SiO2/GaN structure with polar interfaces, N atom (bonded to 1 Ge at 1.79 Å and 3 Ga at 1.97 to 2.01 Å; bonded to the added Ge; 1.6 Å into the GaN from the interface at the Ga face (0001) of GaN) at a Ga dangling bond (backed by three N) with Ge in place of the Ga (charge +2; 1.2 Å into the GaN from the interface at the Ga face (0001) of GaN) in a stack; r2SCAN ΔSCF on HSE06 geometries (remark: atoms' shifts narrowly missed their lab check; one small model of the interface); core-level N 1s binding-energy shift (relative to the same atom without the defect): 2.06 eV
SiHMe3 adsorbed on Si0.5Ge0.5(100), with OH on each dimer's Si and H on its Ge, on alternate sides of the row, coverage 0.82 × 10¹⁴ cm⁻², molecular state; rev-vdW-DF2//r2SCAN+rVV10 (remark: not checked against measurements; one random arrangement of the alloy; at best metastable, as a reacted form is lower in r2SCAN+rVV10); adsorption energy (negative if bound): -0.36 eV
interstitial O near the interface of amorphous ZrO2 on amorphous Al2O3, 0.2 Å into the amorphous Al2O3 from interface 2, bonded to 1 Al + 1 O + 2 Zr at charge 0, bonded to 1 Al + 2 Zr at charge -2; r2SCAN (remark: one site in one model; not converged with the cell's size; the same calculation in HSE06 missed its lab check); transition level above valence band of amorphous ZrO2 (0/-2): 1.29 eV
Ti-substituted α-Ga2O3 (R-3c, 1.56% Ti on the Ga site, 6.5×10²⁰ cm⁻³), periodic neutral doping, host r2SCAN lattice, site symmetry 1, without spin-orbit coupling; TASK on r2SCAN geometries (remark: not checked against measurements; another form is close in energy, and other methods may prefer it); share of the conduction band edge on Ti: 0.2 %; spin splitting of the conduction band edge (minority minus majority): 0.007 eV
gas-phase dissociative electron attachment e⁻ + AsMe2(OSiMe3) → AsMe2⁻ + OSiMe3; r2SCAN-D4//ωB97X-D3(BJ) (remark: not checked against measurements); thermochemical threshold energy at 0 K: 2.97 eV
OH-terminated anatase TiO2(001) with 4.7 terminal OH groups per nm², reaction OH* + MeOH → OMe* + H2O (surface group's replacement), lateral cell area of 1.28 nm²; rev-vdW-DF2//r2SCAN+rVV10 (remark: not checked against measurements); adsorption energy before reaction (negative if bound): -0.79 eV; reaction energy (from the separated reactants to the separated products): -0.22 eV; reaction energy (from the separated reactants to the adsorbed products, before desorption): -0.43 eV; desorption energy of the gaseous product: 0.21 eV
HfN (Fm-3m), interstitial Sn; RPBE on r2SCAN geometries (remark: not checked against measurements; it pushes an atom of N off its site); solution energy (against bulk Sn): 12.47 eV
Au on Si's site near the interface of pseudomorphic Si0.75Ge0.25 on Si(001), d = 2.0 Å into Si from interface 1, 4 bonded Si neighbours; HSE06 (remark: one site in one model); net spin moment (charge state 0): 1 μB; length of the Au atom's shortest bond, to Si (charge state 0): 2.400 Å; intrinsic atomic orbital (IAO) charge of the Au atom (charge state 0): 0.62 e; largest Hirshfeld spin of one atom, on Si (charge state 0): 0.19 μB
gaseous Ni((CH3)3CNH)(acac), acac: acetylacetonate; PW6B95-D3(BJ)//ωB97X-D3(BJ) (remark: the singlet is spin-contaminated, so the true gap may be twice this); energy of the singlet relative to the triplet: 26.2 kJ/mol
initially bare α-Al2O3(0001), then modified (added HF: 0.7 per nm²), recoil ejection of F from the surface, 8.389 eV primary knock-on atom F in the topmost position, 1 F–Al bond to the slab, directed along the normal toward vacuum, 1.37 nm² cell, 0 K, one simulation; r2SCAN molecular dynamics (remark: the fragment may still share charge with the slab where its flight was stopped); rise of the F (at 6.05 fs): 0.54 Å; rise of the F (at 13.03 fs): 1.07 Å; rise of the F (at 19.8 fs): 1.51 Å; rise of the F (at 28.77 fs): 2.02 Å; rise of the F (at 39.27 fs): 2.54 Å
HfZrO4 (Pc), Al on Zr's site next to F on O's site, polar orthorhombic phase, Hf and Zr in alternate (001) planes, charge +1, spin 1/2, on the O site with 2 Hf and 1 Zr at a mean 2.11 Å, about C1 symmetry, nucleus: Hf with 7 O at 2.02 to 2.30 Å, 2.3 Å from the atom with the most spin; PBEsol on HSE06 geometries (remark: a lower, rearranged state exists); net spin on the atom (in its Voronoi cell): -0.005 electrons
HfO2 (Pca2_1, #29), Ta_Hf–H_i complex, charge -1, spin 1/2, about C1 symmetry, nucleus: O with 3 Hf at 2.08 to 2.45 Å, 1 H at 2.09 Å and 1 Ta at 2.20 Å, 2.2 Å from the atom with the most spin; DD-PBE0 on HSE06 geometries (remark: the electron may be partly the host's own); isotropic ¹⁷O hyperfine coupling a: 0.23 MHz; axial ¹⁷O hyperfine coupling b (A∥ = a + 2b): -4.32 MHz; quadrupole coupling eQVzz/h of ¹⁷O: -1.58 MHz; net spin on the atom (in its Voronoi cell): 0.040 electrons
H-capped Si(111) (one H per top Si) after extra H uptake of 1.7 per nm², recoil ejection of H from the surface, 3.591 eV primary knock-on atom H in the topmost position, 1 H–Si bond to the slab, directed along the normal toward vacuum, 1.15 nm² cell, 0 K, one simulation; r2SCAN molecular dynamics; rise of the H (at 2.18 fs): 0.53 Å; rise of the H (at 5.09 fs): 1.05 Å; rise of the H (at 9.58 fs): 1.57 Å; rise of the H (at 14.97 fs): 2.01 Å
gaseous Zn(allyl), name: (allyl)zinc; binary-encounter-Bethe (BEB) theory on G0W0 levels//ωB97X-D3(BJ) (remark: not checked against measurements); total electron-impact ionization cross section at 50 eV: 11.2 Å²; total electron-impact ionization cross section at 70 eV: 11.7 Å²; total electron-impact ionization cross section at 100 eV: 11.4 Å²; total electron-impact ionization cross section at 200 eV: 9.34 Å²; total electron-impact ionization cross section at 500 eV: 5.81 Å²; total electron-impact ionization cross section at 1000 eV: 3.66 Å²
the reaction Ni(iPr-dad)2* → Ni(iPr-dad)* + iPr-dad* on Al/Ni-terminated NiAl(110) precovered with 7.3 CH3 per nm², 1.64 nm² cell, iPr-dad: 1,4-diisopropyl-1,4-diazabutadiene; r2SCAN+rVV10//rev-vdW-DF2 (remark: the same calculation in rev-vdW-DF2 missed its lab check on clean surfaces' barriers); activation barrier from the adsorbed reactant: 1.77 eV; energy of the transition state relative to the gas-phase reactant: 0.98 eV
TaN (P-6m2, #187), free-standing (0001) slab, 3.03 nm thick,, 21-atomic-layer slab, Ta termination on both surfaces, 300 K, current ∥ [11-20]; RPBE on rescaled r2SCAN geometries (remark: not checked against measurements; functionals differ widely on its moments); ballistic conductance per width (Fermi level shifted by -0.2 eV): 12.6 G₀/nm; ballistic conductance per width (Fermi level shifted by -0.1 eV): 11.4 G₀/nm; ballistic conductance per width (Fermi level shifted by +0.1 eV): 7.89 G₀/nm; ballistic conductance per width (Fermi level shifted by +0.2 eV): 6.69 G₀/nm